Simulation summary

Mo2Na5F13 (space group C2/m, monoclinic) by r2SCAN+U → magnetic moment per atom 0.00 μB per atom
MnFr4Sb2Cl12 (space group R-3m, rhombohedral) by r2SCAN+U+rVV10 → magnetic moment per atom 0.00 μB per atom